[DFT (r2SCAN)] ScMn3B2 (P6/mmm): worst-axis ρ0λ = 22.0 ×10⁻¹⁶ Ω m², current spin polarization = 44 %
[DFT (r2SCAN)] Rb8Au5Br (I-4): worst-axis ρ0λ = 119 ×10⁻¹⁶ Ω m²
[DFT (r2SCAN)] Sc3Ir4Al (Pmmm): worst-axis ρ0λ = 115 ×10⁻¹⁶ Ω m²
[r²SCAN+rVV10] Pt2TeSe (R3m): worst-axis ρ0λ = 16.9 ×10⁻¹⁶ Ω m²